DFT results

Formula & Case & Functional & Remark & Result \\
\hline
amorphous SiO2 slab terminated by 4.1 F per nm² & reaction Mo(PhEt)2 → Mo(PhEt)* + PhEt (Mo(PhEt)2 = bis(ethylbenzene)molybdenum), slab cell with a surface area of 1.45 nm² & HSE06-D3(BJ)//r2SCAN+rVV10 & r2SCAN+rVV10 missed its lab check on barriers; a lower path may exist; a structure isn't fully relaxed; one patch of a glass that a learned potential made; the products lie above the transition state; the slab has a lower form & transition-state energy (relative to the separated reactants) 1.37 eV \\
pristine W(110) & reaction Mo(PhEt)2 → C16H19Mo* + H* (by C-H scission; Mo(PhEt)2 = bis(ethylbenzene)molybdenum) at a full inhibitor layer of butanethiol (bound by BuSH → C4H9S* + ½ H2; 6.1 per nm²), less one molecule per cell,, slab cell with a surface area of 1.48 nm² & r2SCAN+rVV10 & not checked against measurements; a structure isn't fully relaxed; an unconfirmed saddle; the reference layer relaxed to a lower form & transition-state energy (relative to the separated reactants) 1.06 eV; shift of the transition-state energy by the inhibitor (inhibited less uninhibited surface, each at its best site) 4.96 eV \\
bare amorphous Al2O3 surface & reaction Ru(EtCp)2 → Ru(EtCp)* + EtCp* (Ru(EtCp)2 = bis(ethylcyclopentadienyl)ruthenium) at a full inhibitor layer of aniline (bound by aniline → C6H6N* + H*; 2.7 per nm²), less one molecule per cell,, slab cell with a surface area of 1.11 nm² & optB88-vdW//r2SCAN+rVV10 & not checked against measurements; an unconfirmed saddle; one patch of a glass that a learned potential made & transition-state energy (relative to the separated reactants) 2.37 eV; shift of the transition-state energy by the inhibitor (inhibited less uninhibited surface, each at its best site) 2.03 eV \\
model native oxide of Mo: a-MoO3, 4.1 OH nm⁻² & reaction Ru(EtCp)2 → C14H17Ru* + H* (by C-H scission; Ru(EtCp)2 = bis(ethylcyclopentadienyl)ruthenium) at a full inhibitor layer of butylphosphonic acid (bound by BuPO3H2 + OH* → PC4H10O3* + H2O; 3.4 per nm²), slab cell with a surface area of 1.46 nm² & HSE06-D3(BJ)//r2SCAN+rVV10 & not checked against measurements; a structure isn't fully relaxed; from a constrained structure, not a true saddle; one patch of a glass that a learned potential made & transition-state energy (relative to the separated reactants) 1.56 eV; activation barrier (from the adsorbed state) 2.18 eV; shift of the transition-state energy by the inhibitor (inhibited less uninhibited surface, each at its best site) 1.56 eV \\